crystal & functional & distance to the nearest Au atom (at the step's foot) [Å] & Bader charge (at the step's foot) [e] & magnitude of its Hirshfeld spin moment (at the step's foot) [μB] \\
\hline
one adsorbed antimony atom at a step with a triangular microfacet (B type) on the (111) surface of gold & r²SCAN+rVV10 & 2.74 & 0.54 & 0.00 \\